First-principles data

According to transition-state theory on rev-vdW-DF2//r2SCAN+rVV10, the reaction O-H* + MoO2Cl2 → O-MoO2Cl* + HCl at a full inhibitor layer of 2,2,6,6-tetramethyl-3,5-heptanedione (enol) (bound by Hthd + OH* → C11H19O2* + H2O; 1.4 per nm²) on amorphous SiO2 with 4.1 OH per 100 Å² of surface (at a gas pressure of 10 Pa, in a 1.45 nm² simulation cell) (remark: not checked against measurements; one patch of a glass that a learned potential made; the reference layer relaxed to a lower form; the slab has a lower form; with estimated vibrations) has an Arrhenius parameter Ea for the rate constant from the adsorbed state at 400 °C of 0.80 eV, a log k (base 10, k in s⁻¹) for the surface reaction from the adsorbed state at 400 °C of 7.2, a log10(k_−1/s⁻¹) for the reverse step at 400 °C of 10.4 and a log10 of the reactive uptake coefficient at 400 °C of -7.3.
According to HISS, N on the O site near the a-SiO2/a-InGaZnO4 heterointerface (interface model 2) (1.8 Å into the a-SiO2 from interface 1) (remark: one site in one model; the same calculation in HSE06 missed its lab check) has an E(+2/+1) − EV, with EV of amorphous InGaZnO4 of 1.39 eV, an E(+1/0) − EV, with EV of amorphous InGaZnO4 of 1.72 eV and an E(0/-1) − EV, with EV of amorphous InGaZnO4 of 3.16 eV.
According to RPBE//r2SCAN+rVV10, the reaction H(surface) + 1/2 Cl2(g) → Cl(surface) + 1/2 H2(g) on Si(111), with one H on each top Si atom, after replacing 0.9 H per nm² by Cl (1.15 nm² cell) (remark: r2SCAN+rVV10 missed its lab check on metals) has a coverage-averaged reaction energy, 0 → this coverage of -1.55 eV.
At the r2SCAN-D4//ωB97X-D3(BJ) level, the gas-phase dissociative electron attachment e⁻ + MoOBr2 → MoBr2 + O⁻ (remark: not checked against measurements) shows a thermochemical threshold at 0 K of 5.26 eV.
According to PBEsol ΔSCF on r2SCAN+rVV10 geometries, an N atom (bonded to N and 2 C, and to Cu of the surface) of intact adsorbed Me2NNH2 on bare Cu(111) surface (at a coverage of 1.14/nm²) (remark: not checked against measurements; the hole is probably overscreened in this small cell) has a core-level N 1s binding-energy shift (relative to N bonded to N and 2 C in gaseous Me2NNH2, after adding the adsorbate-free surface's work function) of 0.36 eV.
At the optB88-vdW//rev-vdW-DF2 level, the reaction H2* + F* → HF* + H* on Si-terminated IrSi(011) (axes b < a < c) (remark: the same calculation in rev-vdW-DF2 missed its lab check) shows an activation barrier from reactants adsorbed at infinite separation of 1.52 eV.
According to DD-RSH-CAM, Ti on Hf's site in monoclinic HfO2 in P21/c (remark: this method missed its lab check on levels) has an emission linewidth at 300 K for hole capture by the -1 charge state of 0.73 eV.
At the r²SCAN level, wurtzite GaN with Mg on 12.5% of the cation sites and Zr on 12.5% of the cation sites (stress-free, one quasi-random Ga36Mg6Zr6N48 cell) (remark: not checked against measurements) shows a piezoelectrically stiffened longitudinal sound velocity along the c axis of 7.19 km/s.